Sr2Mn2O5 [Pbam] / r²SCAN+U / average electron effective mass 1.40 m₀